DFT results

Q: What does r2SCAN give for PdZr8As3Te9 in R-3m, No. 166?
A: The enthalpy of formation is -1.08 eV atom⁻¹.

Q: What does r²SCAN+U give for copper metaborate CuB2O4?
A: The enthalpy of formation is -2.18 eV atom⁻¹.